{"formula": "monoclinic HfVSe2Te2", "sg": "Pm", "xc": "GGA-PBE", "DOS within ~0.2 eV of E_F [states/eV per atom]": 0.455, "spin polarization near the Fermi level [%]": 60.26, "highest spin moment of any atom [μ_B]": 1.902}
{"formula": "hcp silver", "sg": "P6_3/mmc", "case": "(0001) facet, 7.3-Å-thick slab", "xc": "PBE+SOC", "remark": "doubtful", "DOS within ~0.2 eV of E_F [states/eV per atom]": 0.302}
{"formula": "auricupride (Cu3Au)", "case": "(111) facet, 6.4-Å-thick slab", "xc": "WC", "remark": "doubtful: the k-mesh, or the interpolation on it, may be too coarse", "DOS within ~0.2 eV of E_F [states/eV per atom]": 0.511}
{"formula": "hcp Rh", "sg": "P63/mmc", "case": "(11-20) surface, 8.2 Å film", "xc": "rev-vdW-DF2", "DOS within ~0.2 eV of E_F [states/eV per atom]": 1.590}
{"formula": "CsCl-type CoFe", "case": "(110) facet, 11.9-Å-thick slab", "xc": "GGA-PBEsol", "DOS within ~0.2 eV of E_F [states/eV per atom]": 0.654, "spin polarization near the Fermi level [%]": -49.97, "highest spin moment of any atom [μ_B]": 2.840}
{"formula": "FeCoNi", "sg": "I4mm", "case": "(100) surface, 6.1 Å film", "xc": "r2SCAN meta-GGA", "DOS within ~0.2 eV of E_F [states/eV per atom]": 0.756, "spin polarization near the Fermi level [%]": -66.73, "highest spin moment of any atom [μ_B]": 3.073}
{"formula": "rock-salt TiC", "sg": "Fm-3m", "case": "(001) surface, 6.4 Å film", "xc": "GGA-PBEsol", "DOS within ~0.2 eV of E_F [states/eV per atom]": 0.194}
{"formula": "FeSb2", "sg": "Pnnm", "xc": "DFT-LDA", "DOS within ~0.2 eV of E_F [states/eV per atom]": 0.898, "spin polarization near the Fermi level [%]": -74.31, "highest spin moment of any atom [μ_B]": 1.271}
{"formula": "monoclinic MoReS3Se", "sg": "Pm", "case": "2D sheet, 2-layer slab", "xc": "PBE+D3(BJ)", "DOS within ~0.2 eV of E_F [states/eV per atom]": 0.466}
{"formula": "fcc ruthenium", "xc": "GGA-PBEsol", "DOS within ~0.2 eV of E_F [states/eV per atom]": 1.045, "average electron speed at the Fermi level [10⁵ m/s]": 6.957}
{"formula": "monoclinic platinum palladium silicide PtPdSi2", "sg": "P2_1/m", "case": "(010) facet, 5.3-Å-thick slab", "xc": "rev-vdW-DF2", "DOS within ~0.2 eV of E_F [states/eV per atom]": 0.388}
{"formula": "tetragonal lanthanum nickel phosphide LaNi2P2", "sg": "I4/mmm", "xc": "r²SCAN+rVV10", "DOS within ~0.2 eV of E_F [states/eV per atom]": 0.392}
{"formula": "CsCl-type MgRh", "sg": "Pm-3m", "case": "(110) surface, 11.0 Å film", "xc": "rVV10", "remark": "doubtful", "DOS within ~0.2 eV of E_F [states/eV per atom]": 0.794}
{"formula": "CsCl-type SiRu", "case": "(110) facet, 4.1-Å-thick slab", "xc": "r2SCAN meta-GGA", "DOS within ~0.2 eV of E_F [states/eV per atom]": 0.630}
{"formula": "TaNb3Ru4", "sg": "Cmmm", "xc": "GGA-PBE", "DOS within ~0.2 eV of E_F [states/eV per atom]": 0.880}
{"formula": "rutile-type iridium oxide", "case": "(001) facet, 4.7-Å-thick slab", "xc": "GGA-PBEsol", "DOS within ~0.2 eV of E_F [states/eV per atom]": 1.019}
{"formula": "Co4Pd3", "sg": "C2/m", "case": "(100) surface, 15.6 Å film", "xc": "optB86b-vdW", "DOS within ~0.2 eV of E_F [states/eV per atom]": 1.043, "spin polarization near the Fermi level [%]": -71.36, "highest spin moment of any atom [μ_B]": 1.881}
{"formula": "cobalt disilicide (CoSi2)", "case": "(110) slab, approximately 8 Å thick, with Fe on the outermost Si sites", "xc": "GGA-PBEsol", "DOS within ~0.2 eV of E_F [states/eV per atom]": 0.915, "spin polarization near the Fermi level [%]": -18.04, "highest spin moment of any atom [μ_B]": 2.651}
{"formula": "orthorhombic titanium iridium silicide TiIrSi2", "sg": "Pmn2_1", "case": "(100) facet, 3.9-Å-thick slab", "xc": "GGA-PBE", "DOS within ~0.2 eV of E_F [states/eV per atom]": 0.973}
{"formula": "FeB", "sg": "Pnma", "case": "(001) surface, 5.9 Å film", "xc": "GGA-PBEsol", "DOS within ~0.2 eV of E_F [states/eV per atom]": 0.597, "spin polarization near the Fermi level [%]": -50.78, "highest spin moment of any atom [μ_B]": 1.903}
{"formula": "tetragonal tungsten disilicide", "sg": "I4/mmm", "xc": "AM05", "remark": "doubtful", "DOS within ~0.2 eV of E_F [states/eV per atom]": 0.085}
{"formula": "tetragonal cobalt nickel cadmium germanide CoNiCdGe", "sg": "P4mm", "case": "(110) facet, 8.0-Å-thick slab", "xc": "DFT-LDA", "DOS within ~0.2 eV of E_F [states/eV per atom]": 0.674}
{"formula": "ZnPb", "sg": "Pm-3m", "case": "(110) surface, 15.5 Å film", "xc": "RPBE", "DOS within ~0.2 eV of E_F [states/eV per atom]": 0.500}
{"formula": "niobium (Nb)", "case": "(110) slab, roughly 9 angstroms thick", "xc": "GGA-PBE", "DOS within ~0.2 eV of E_F [states/eV per atom]": 1.346}